| compound | symmetry | case | method | remark | result | experiment |
|---|---|---|---|---|---|---|
| Fe2Ir | Cmcm | (001) surface, 6.0 Å film | PBEsol+DMFT | not the ground state | largest persistent d-electron local moment in the paramagnet 2.114 Bohr magnetons; largest instantaneous d-shell moment m_inst 2.573 Bohr magnetons | - |
| Fe(0001) | R3̄m, #166 | slab thickness = 13.5 Å | DFT-HSE06 | doubtful: it includes the strain energy of another functional's geometry | E_surf 2.79 J/m² | Fe (δ, Im-3m): mean surface energy 2.08 J/m² (solid at melting point) |
| LuSc5Se4S4 | P-1 | - | DFT-PBEsol | - | E_form -1.90 eV atom⁻¹ | - |
| Hf₃TiN | Amm2, #38 | - | r2SCAN+rVV10+SOC | doubtful: the cell and its end members may not have kept one structure | Ti₄N–Hf₄N mixing energy (Cmmm endmembers as reference) 26.15 meV/atom | - |
| MoNi₂Zn | - | film with its surfaces parallel to the (110) planes, ca. 7 Å thick, outermost molybdenum exchanged for tungsten | DFT-PBEsol | - | D(E) averaged from about 0.2 eV below to about 0.2 eV above E_F 0.692 states/eV per atom | - |
| CsMo₃S₃ | P6₃/m, #176 | - | DFT-r2SCAN | - | E_form -0.99 eV atom⁻¹ | - |
| marcasite-type RuN₂(100) | - | slab thickness = 8.1 Å | MACE-MPA-0 (machine-learned potential) | - | E_surf 1.18 J/m² | - |
| SrMnF₆(112̄0) | R3̄m, #166 | slab thickness = 7.1 Å | r2SCAN+rVV10 | - | IP 9.16 eV | - |